Computed values

## amorphous Si3N4 with 4.3 NH2 and 4.3 NH per nm², reaction N-H* + Ru(tmm)(CO)3 → N-Ru(CO)3(tmm·H)* (Ru(tmm)(CO)3 = tricarbonyl(trimethylenemethane)ruthenium) at a full inhibitor layer of pinacolborane (bound by HBpin + H* → BC6H12O2* + H2; 1.7 per nm²), less one molecule per cell,, 1.16 nm² cell, gas at 10 Pa
transition-state theory on ωB97M-V//r2SCAN+rVV10 results
remark: not checked against measurements; its edge-sharing tetrahedra may be unusually reactive; one patch of a glass that a learned potential made; the slab has a lower form; with estimated vibrations
Arrhenius activation energy of the reaction from the adsorbed state (250 °C): 1.37 eV
log10 of the rate constant of the reaction from the adsorbed state in s⁻¹ (250 °C): -0.1
log10 of the reverse rate constant in s⁻¹ (250 °C): 5.5
log10 of the forward rate per site in s⁻¹, ignoring the reverse reaction (250 °C): -5.9